First-principles data

Compound & Space group & Case & Method & Result & experimental value \\
\hline
MnNiSi₂O₆ & P2₁/c & - & r²SCAN+U & theoretical density 4.11 g/cm^3; formation energy ΔE_cp relative to the most competing phases -4 meV/atom & - \\
LaBe3H9 & P1 & - & r²SCAN & theoretical density 2.40 g/cm^3; formation energy ΔE_cp relative to the most competing phases 35 meV/atom; E_coh 3.04 eV per atom & - \\
La₄O₇ & Iba2 & - & r²SCAN & theoretical density 5.87 g/cm^3; E_coh 6.56 eV per atom & - \\
SnFe₆K₆Si₁₇O₄₈ & P1 & - & r²SCAN+U & theoretical density 2.78 g/cm^3 & - \\
Pd2ZnSi & P21/m & - & r²SCAN & theoretical density 8.54 g/cm^3; E_coh 4.04 eV per atom; total density of states (TDOS) at E_F 0.33 per eV per atom & - \\
CaInN & P4/nmm & - & r²SCAN+rVV10 & theoretical density 5.19 g/cm^3; formation energy ΔE_cp relative to the most competing phases 5 meV/atom; E_coh 3.95 eV per atom; total density of states (TDOS) at E_F 0.12 per eV per atom & - \\
Nb₄Tl₄O₁₃ & F-43m & - & r²SCAN & theoretical density 7.73 g/cm^3; formation energy ΔE_cp relative to the most competing phases 45 meV/atom; E_coh 5.58 eV per atom; total density of states (TDOS) at E_F 0.03 per eV per atom & - \\
ZrOs & Pm-3m & - & r²SCAN & theoretical density 13.33 g/cm^3; formation energy ΔE_cp relative to the most competing phases -114 meV/atom; E_coh 7.53 eV per atom; total density of states (TDOS) at E_F 0.18 per eV per atom & - \\
InHf₂B₃ & C2/m & nonmagnetic calculation & r²SCAN & theoretical density 10.75 g/cm^3; E_coh 6.46 eV per atom; total density of states (TDOS) at E_F 0.262 per eV per atom & - \\
AlOsCoMn & F-43m & - & r²SCAN & theoretical density 10.84 g/cm^3; formation energy ΔE_cp relative to the most competing phases 16 meV/atom; E_coh 5.25 eV per atom; total density of states (TDOS) at E_F 0.42 per eV per atom & - \\
NaSbTeO₆ & P-31c & - & r²SCAN & theoretical density 5.06 g/cm^3; formation energy ΔE_cp relative to the most competing phases -51 meV/atom; E_coh 4.01 eV per atom & - \\
Y₂SrSe₄ & Pnma & - & r²SCAN+rVV10 & theoretical density 5.01 g/cm^3; formation energy ΔE_cp relative to the most competing phases -34 meV/atom; E_coh 5.34 eV per atom & density = 5 g/cm³ (CaFe2O4 type, X-ray density) \\